DFT results

* Bi₂Pt₃Se₂ [I2₁3, #199]: r2SCAN with spin–orbit coupling (remark: The undoped crystal's own electrons and holes change the coefficient by 10 μV/K or more up to 10²¹ per cm³ at 300 K, up to 10²¹ at 600 K and up to 10²¹ at 900 K, and the second set's often at heavier doping and lower temperature too. Those values, of which some even have their sign reversed, hang on the overlap, and on giving electrons and holes the same relaxation time. r2SCAN can close a real gap. HSE06 gives these bands no gap) intrinsic thermopower at 300 K -7 μV K⁻¹, intrinsic thermopower at 600 K -11 μV K⁻¹, intrinsic thermopower at 900 K -13 μV K⁻¹
* TaCu₃Se₃S [R3m, #160]: r2SCAN with spin–orbit coupling thermopower S (undoped, a direction, 900 K) 106 μV K⁻¹, thermoelectric power of the undoped crystal parallel to the c axis at 900 K 200 μV K⁻¹
* CoSi₃P₃ [P2₁, #4]: r2SCAN with spin–orbit coupling (remark: The undoped crystal's own electrons and holes change the coefficient by 10 μV/K or more up to 10¹⁸ per cm³ at 900 K, and the second set's often at heavier doping and lower temperature too. Those values hang on the gap, and on giving electrons and holes the same relaxation time. r2SCAN usually makes a gap too narrow. HSE06 gives these bands a gap of 1.87 eV) intrinsic thermopower at 900 K -431 μV K⁻¹
* VBaN₂ [Cmce, #64]: r2SCAN with spin–orbit coupling (remark: The undoped crystal's own electrons and holes change the coefficient by 10 μV/K or more up to 10¹⁸ per cm³ at 300 K, up to 10²⁰ at 600 K and up to 10²¹ at 900 K, and the second set's often at heavier doping and lower temperature too. Those values, of which some even have their sign reversed, hang on the gap, and on giving electrons and holes the same relaxation time. r2SCAN usually makes a gap too narrow) intrinsic thermopower at 300 K 55 μV K⁻¹, intrinsic thermopower at 600 K -60 μV K⁻¹, intrinsic thermopower at 900 K -114 μV K⁻¹
* ordered AgGa₀.₅Al₀.₅Te₂ [I4̄, #82]: r2SCAN with spin–orbit coupling intrinsic thermopower at 600 K -490 μV K⁻¹, intrinsic thermopower at 900 K -269 μV K⁻¹
* GaSiTe [R3̄m, #166]: r2SCAN with spin–orbit coupling (remark: The undoped crystal's own electrons and holes change the coefficient by 10 μV/K or more up to 10¹⁸ per cm³ at 900 K, and the second set's often at heavier doping and lower temperature too. Those values hang on the gap, and on giving electrons and holes the same relaxation time. r2SCAN usually makes a gap too narrow. HSE06 gives these bands a gap of 1.08 eV) intrinsic thermopower at 600 K -60 μV K⁻¹, intrinsic thermopower at 900 K -54 μV K⁻¹
* Zn₂Cu₂Mg₃P₄ [P3̄m1, #164]: r2SCAN with spin–orbit coupling (remark: The undoped crystal's own electrons and holes change the coefficient by 10 μV/K or more up to 10²⁰ per cm³ at 300 K, up to 10²⁰ at 600 K and up to 10²⁰ at 900 K, and the second set's often at heavier doping and lower temperature too. Those values, of which some even have their sign reversed, hang on the overlap, and on giving electrons and holes the same relaxation time. r2SCAN can close a real gap. HSE06 gives these bands a gap of 0.13 eV) intrinsic thermopower at 300 K -7 μV K⁻¹, intrinsic thermopower at 600 K -13 μV K⁻¹, intrinsic thermopower at 900 K -15 μV K⁻¹
* Cd₂HgSe₂S [Cmc2₁, #36]: HSE06 with spin–orbit coupling thermopower S (undoped, a direction, 600 K) -746 μV K⁻¹, thermopower S (undoped, a direction, 900 K) -490 μV K⁻¹, thermopower S (undoped, b direction, 600 K) -733 μV K⁻¹, thermopower S (undoped, b direction, 900 K) -485 μV K⁻¹, thermoelectric power of the undoped crystal parallel to the c axis at 600 K -784 μV K⁻¹, thermoelectric power of the undoped crystal parallel to the c axis at 900 K -516 μV K⁻¹
* ScPdLaSe₃ [P2₁/m, #11]: HSE06 with spin–orbit coupling thermopower S (undoped, best-conducting direction, 300 K) 69 μV K⁻¹, thermopower S (undoped, best-conducting direction, 600 K) 24 μV K⁻¹, thermopower S (undoped, best-conducting direction, 900 K) -1 μV K⁻¹, zero-doping Seebeck coefficient at 300 K in the second most conductive principal direction -270 μV K⁻¹, zero-doping Seebeck coefficient at 600 K in the second most conductive principal direction -182 μV K⁻¹, zero-doping Seebeck coefficient at 900 K in the second most conductive principal direction -158 μV K⁻¹
* AlAgSiTe₄ [I4̄, #82]: HSE06 with spin–orbit coupling thermopower S (undoped, a direction, 900 K) -33 μV K⁻¹, thermoelectric power of the undoped crystal parallel to the c axis at 900 K -334 μV K⁻¹
* IrSb₂ [P2₁/c, #14]: r2SCAN with spin–orbit coupling (remark: The undoped crystal's own electrons and holes change the coefficient by 10 μV/K or more up to 10¹⁸ per cm³ at 600 K and up to 10¹⁹ at 900 K, and the second set's often at heavier doping and lower temperature too. Those values hang on the gap, and on giving electrons and holes the same relaxation time. HSE06 gives these bands a gap of 0.81 eV) thermopower S (undoped, best-conducting direction, 300 K) 800 μV K⁻¹, thermopower S (undoped, best-conducting direction, 600 K) 378 μV K⁻¹, thermopower S (undoped, best-conducting direction, 900 K) 236 μV K⁻¹, zero-doping Seebeck coefficient at 300 K in the second most conductive principal direction -442 μV K⁻¹, zero-doping Seebeck coefficient at 600 K in the second most conductive principal direction -238 μV K⁻¹, zero-doping Seebeck coefficient at 900 K in the second most conductive principal direction -164 μV K⁻¹
* YB₂C₂ [P4/mbm, #127]: r2SCAN with spin–orbit coupling (remark: The undoped crystal's own electrons and holes change the coefficient by 10 μV/K or more up to 10²¹ per cm³ at 300 K, up to 10²¹ at 600 K and up to 10²¹ at 900 K, and the second set's often at heavier doping and lower temperature too. Those values, of which some even have their sign reversed, hang on the overlap, and on giving electrons and holes the same relaxation time. r2SCAN can close a real gap. HSE06 gives these bands no gap) intrinsic thermopower at 300 K -5 μV K⁻¹, intrinsic thermopower at 600 K -10 μV K⁻¹, intrinsic thermopower at 900 K -13 μV K⁻¹